Ir(CH2CHCH2)(CO)3* dissociation to Ir(CH2CCH2)(CO)3* + H* on NH/Ir(111) with 5.6 NH species/nm², supercell area of 1.61 nm² / harmonic transition-state theory on rev-vdW-DF2 (remark: this method missed its lab check on clean surfaces' barriers; a bond is so stretched that an adsorbate may be little more than its pieces; a ligand is bound by another atom than usual; the layer rearranges into a higher form than its reference, and a lower one may exist; an adsorbed state may be short-lived; the layer has a lower arrangement that the search missed; the search may have missed a lower arrangement of the layer; may be too fast, as any rise to the separated fragments isn't counted) / log10 k_f(200 °C) in s⁻¹ 11.1 / log10 k_f(300 °C) in s⁻¹ 11.5 / log10 k_f(400 °C) in s⁻¹ 11.7
the reaction N2H4* → NH2NH* + H* on Rh(111) precovered with 1.9 (Cp) per nm², 1.57 nm² cell / harmonic transition-state theory on optB88-vdW//rev-vdW-DF2 (remark: the same calculation in rev-vdW-DF2 missed its lab check on clean surfaces' barriers) / log10 k_f(200 °C) in s⁻¹ 4.8 / log10 k_f(300 °C) in s⁻¹ 6.0 / log10 k_f(400 °C) in s⁻¹ 6.9 / log10 of the reverse reaction rate per site in s⁻¹ at unit coverages and 300 °C 3.6